Task: estimate the r²SCAN+rVV10 result for Eu2IBrF2 in P4mm (remark: the magnetic order is undecided).
Answer: largest atomic moment 6.78 μB, magnetisation 1.17 T and lead of parallel spins over the best other order 0.0 meV per magnetic atom